harmonic transition-state theory on optB88-vdW//rev-vdW-DF2 predicts that the reaction Ru(cymene)(chd)* → Ru(cyclo[CH2CHCHCHCHCH])(cymene)* + H* on Ru(0001) precovered with 10.1 H per nm² (1.59 nm² cell, chd: 1,3-cyclohexadiene, cymene: p-cymene) (remark: the same calculation in rev-vdW-DF2 missed its lab check on clean surfaces' barriers; the search may have missed a lower arrangement of the layer; may be too fast, as any rise to the separated fragments isn't counted) has a log10 of the forward rate coefficient in s⁻¹ at 200 °C of 7.7, a log10 of the forward rate coefficient in s⁻¹ at 300 °C of 8.6 and a log10 of the forward rate coefficient in s⁻¹ at 400 °C of 9.3.

harmonic transition-state theory on optB88-vdW//rev-vdW-DF2 gives the reaction MoO(PhEt)* → Mo(PhEt)* + O* on Mo(111) (PhEt: ethylbenzene) (remark: the same calculation in rev-vdW-DF2 missed its lab check on barriers) a log10 of the forward rate coefficient in s⁻¹ at 200 °C of 5.3, a log10 of the forward rate coefficient in s⁻¹ at 300 °C of 6.7, a log10 of the forward rate coefficient in s⁻¹ at 400 °C of 7.7 and a log10 of the reverse reaction rate per site in s⁻¹ at unit coverages and 300 °C of 5.6.